{"formula": "Ga2BSb3", "sg": "Imm2, No. 44", "xc": "optB88-vdW", "volume per atom [Å³/atom]": 26.2}
{"formula": "InGa5As6", "sg": "P31m, No. 157", "case": "[11-20] axis strained by +3%, remaining dimensions unchanged", "xc": "GFN1-xTB (tight binding)", "energy relative to the unstrained structure [meV atom⁻¹]": 6.512, "σ_uniaxial (tensile > 0) [GPa]": 2.817}
{"formula": "Mg4Pd2GaAl", "sg": "P-6m2, No. 187", "xc": "SevenNet-l3i5 (machine-learned potential)", "single-crystal elastic constant C44 [GPa]": 14.09, "polycrystalline Poisson's ratio ν (Hill average)": 0.386, "polycrystalline longitudinal sound velocity [km/s]": 4.471, "polycrystalline transverse sound velocity [km/s]": 1.928, "ΘD (elastic) [K]": 246.2}
{"formula": "SrCaZrPbO6", "sg": "R3, No. 146", "case": "[1-100] axis strained by +1.6%, remaining dimensions unchanged", "xc": "HSE06", "calculated min. direct gap [eV]": 3.915}
{"formula": "EuFeGe3", "sg": "I4mm, No. 107", "xc": "PBEsol", "net magnetic moment μ [μB per atom]": 1.31}
{"formula": "Ag2InF5", "sg": "Immm, No. 71", "xc": "PET-MAD-S 1.6 (machine-learned potential)", "lowest zone-center optical phonon frequency (negative if imaginary) [cm^-1]": 67.13}
{"formula": "Al2PSb", "sg": "R3m", "xc": "revTPSS", "calculated min. direct gap [eV]": 0.603}
{"formula": "Co2NiSi3P6", "sg": "C2, No. 5", "xc": "r2SCAN", "volume per atom [Å³/atom]": 16.5}
{"formula": "PtAg3", "sg": "P63/mmc, No. 194", "xc": "EAM (force field)", "volume per atom [Å³/atom]": 16.1}
{"formula": "ordered Sn0.5Ge0.5", "sg": "P-6m2, No. 187", "xc": "HISS", "volume per atom [Å³/atom]": 28.1}
{"formula": "SrZnGa", "sg": "Imm2, No. 44", "xc": "PBEsol", "DOS near EF (about ±0.2 eV) [states/eV per atom]": 0.473, "GH [GPa]": 30.57, "E_Hill [GPa]": 74.97, "ħω_p (directional average) [eV]": 3.488, "product of resistivity and electron mean free path, averaged over directions [10⁻¹⁶ Ω m²]": 21.17, "polycrystalline Poisson's ratio ν (Hill average)": 0.226}
{"formula": "In4GaPAs4", "sg": "R3m, No. 160", "xc": "BEEF-vdW", "volume per atom [Å³/atom]": 28.3}